Simulation summary

PBE+D3(BJ) run on I-gold monobromide (space group I41/amd), +3.6% shear strain between [001] and [100] finished: me* = 0.19 m_e
DFT-PBEsol run on cubic perovskite LAO, +1.12% shear strain between [001] and [110] finished: me* = 0.52 m_e
DFT-PBEsol run on LiF (space group Fm-3m), -0.8% uniaxial strain along [001] finished: me* = 0.90 m_e
optB88-vdW run on ordered Hf0.25Zr0.75O2 (space group Pmmm), at 3 GPa finished: me* = 0.82 m_e
DFT-PBE run on Ca3O4V (space group Pm-3m) (remark: doubtful) finished: me* = 1.40 m_e
TPSS run on NbO6Pb2Sc (space group Pmm2) (remark: doubtful) finished: me* = 0.95 m_e
DFT (LDA) run on SSeSn (space group P1), +0.5% biaxial strain in the (001) plane finished: me* = 0.27 m_e
PBE+D3(BJ) run on ordered W0.75Mo0.25Se2 (space group P-6m2), -0.5% biaxial strain in the (0001) plane finished: me* = 0.47 m_e